Calculated properties

ZrCl4 adsorbed on Si-CH3-terminated a-SiO2 (4.1 Si-CH3 nm⁻²) (coverage 0.69 per nm², intact) was studied in rev-vdW-DF2//r²SCAN+rVV10 (remark: not checked against measurements; one small patch, and a learned potential made the glass; at best metastable, as a reacted form is lower in r2SCAN+rVV10), where its adsorption energy (negative if bound) equals -0.79 eV.

SiH2(NHtBu)2 adsorbed on Si(100)-(2×1), with one OH and one H on each dimer, and every OH on the same side of the row (coverage 0.42 per nm², intact) was studied in ωB97M-V//r²SCAN+rVV10 (remark: not checked against measurements), where its adsorption energy (negative if bound) equals -0.96 eV.

Within optB88-vdW//rev-vdW-DF2, Al(C2H5)3 on chlorine-covered, Al-terminated θ-CuAl2(001) (Cl coverage 8.2 nm⁻²) (1.46 nm² cell) (remark: the same calculation in rev-vdW-DF2 missed its lab check on clean surfaces; the surface itself rearranges) is found to have an adsorption energy E_ads (negative = bound) of -0.85 eV.

Within optB88-vdW//rev-vdW-DF2, the O2 adsorbate on Ru(10-15) (remark: the same calculation in rev-vdW-DF2 missed its lab check; some starts fell apart, so it may be short-lived) is found to have an adsorption energy E_ads (negative = bound) of -2.86 eV and an E_f (vs. H2O(g), H2(g)) of 1.91 eV.